Calculated properties

* HfZr2CN2 (I4/mmm, #139), (100) facet, 9.7 Å film: r2SCAN surface formation energy 3.18 J m⁻²
* V3Co7 (C2/m, #12), (100) facet, 12.4 Å film: MACE-MPA-0 (machine-learned potential) surface formation energy 2.66 J m⁻²
* KHS (R3m, #160), (11-20) facet, 9.8 Å film: r2SCAN surface formation energy 0.25 J m⁻²
* FeRh4Si2 (R-3m, #166), (10-11) facet, 10.4 Å film: r2SCAN surface formation energy 2.15 J m⁻²
* Y2ScAlO6 (P21/c, #14), (010) facet, 5.5 Å film: PBEsol surface formation energy 1.42 J m⁻²
* VO2 (I4/m, #87), (100) facet, 10.0 Å film: SOGGA (remark: doubtful: it includes the strain energy of another functional's geometry) surface formation energy 0.51 J m⁻²
* YScCu (I4mm, #107), (110) facet, 11.7 Å film: PET-OMat-S (machine-learned potential) surface formation energy 0.88 J m⁻²
* α-Rb2Te, (010) facet, 8.2 Å film: PET-OMAD-S+D3(BJ) (machine-learned potential) surface formation energy 0.41 J m⁻²